Computed values

Li7Mn4N8 (space group P3m1) | r2SCAN | ρ 3.94 g cm⁻³ | energy above the lowest-energy combination of other phases 43 meV/atom | atomization energy per atom 3.85 eV atom⁻¹ | total DOS at the Fermi energy 0.27 per eV per atom
Ba2SrMoO6 (space group I4/m) | r2SCAN | ρ 5.85 g cm⁻³ | atomization energy per atom 5.72 eV atom⁻¹
LiNiVF₇ (space group C2) | r²SCAN+U | ρ 3.77 g cm⁻³
LiSrCoO3 (space group P4/mmm) | r²SCAN+U | ρ 4.67 g cm⁻³ | total DOS at the Fermi energy 0.073 per eV per atom
KNiCl₃ (potassium trichloronickelate(II)) (space group P6₃/mmc) | r²SCAN+rVV10 | ρ 2.94 g cm⁻³ | energy above the lowest-energy combination of other phases -12 meV/atom | atomization energy per atom 3.56 eV atom⁻¹
CaMnO₂ (space group R-3m) | r²SCAN+U | ρ 4.30 g cm⁻³ | energy above the lowest-energy combination of other phases 22 meV/atom
VOs₃ (space group Pm-3m) | PBE | ρ 18.29 g cm⁻³ | energy above the lowest-energy combination of other phases 60 meV/atom | atomization energy per atom 7.71 eV atom⁻¹ | total DOS at the Fermi energy 1.12 per eV per atom
HfIrPt2 (space group R-3m) | r2SCAN | ρ 19.98 g cm⁻³ | energy above the lowest-energy combination of other phases 46 meV/atom | atomization energy per atom 7.21 eV atom⁻¹ | total DOS at the Fermi energy 0.59 per eV per atom
Th₂Ru₂Sn (space group Cmmm), no spin | r2SCAN | ρ 11.12 g cm⁻³ | atomization energy per atom 6.16 eV atom⁻¹ | total DOS at the Fermi energy 0.541 per eV per atom
KFeAs2 (space group P21/m) | PBE | ρ 4.22 g cm⁻³ | energy above the lowest-energy combination of other phases 71 meV/atom | atomization energy per atom 3.21 eV atom⁻¹ | total DOS at the Fermi energy 0.66 per eV per atom
CuFeF6 (space group P2/c) | r2SCAN | ρ 4.03 g cm⁻³ | atomization energy per atom 3.88 eV atom⁻¹
Cs₂MnPdBr₆ (space group Fm-3m) | r²SCAN+U+rVV10 | ρ 5.01 g cm⁻³ | energy above the lowest-energy combination of other phases 45 meV/atom